DFT results

Formula	Space group	Functional	Near-Fermi-level density of states (DOS, window half-width ≈ 0.2 eV) [states/eV per atom]
ordered Sn₀.₃Si₀.₇	I-4m2, tetragonal	optB88-vdW	0.126